Simulation summary

DFT (r2SCAN) predicts that HfTi7Mo6 (Pm) has a DOS near EF (about ±0.4 eV) of 1.363 states/eV per atom and an enthalpy of mixing ΔH_mix from the R-3m end members Ti4Mo3 and Hf4Mo3 of 2.400 meV per atom. BEEF-vdW gives the point defect Mn_Pt^0 (5-fold site) in Ba2MnPt3Sn4 (P-4m2) (30 atoms per supercell) a DOS near EF (about ±0.4 eV) of 0.568 states/eV per atom, a spin polarisation near the Fermi level of -6.73 %, a net spin magnetisation per cell of 14.64 μ_B and a highest spin moment of any atom of 3.708 μ_B. DFT (r2SCAN) predicts that the point defect Te_i^0 in Pt5Se9Te (P3m1) (45 atoms per supercell) has a DOS near EF (about ±0.4 eV) of 0.248 states/eV per atom. HISS predicts that the point defect V_Sr^0 in Sr2Pd4GeAs3 (P-4m2) (30 atoms per supercell) has a DOS near EF (about ±0.4 eV) of 0.398 states/eV per atom. r²SCAN+SOC gives the point defect P_Si (site 5 of 5) in Sn5Ge2Si5 (P3m1) (1 out of 15) a DOS near EF (about ±0.4 eV) of 0.118 states/eV per atom. DFT (PBEsol) predicts that the point defect Zn_Al (2-fold site) in RhAl5 (I4/mcm) (1 out of 20) has a DOS near EF (about ±0.4 eV) of 0.353 states/eV per atom. optB88-vdW predicts that TaPd6Bi (P4/mmm) has a DOS near EF (about ±0.4 eV) of 0.550 states/eV per atom. hybrid DFT (HSE06) gives the point defect P_C (site 2 of 6) in HfNb7C6Si2 (P3m1) (doped with 16.7% phosphorus) a DOS near EF (about ±0.4 eV) of 0.330 states/eV per atom.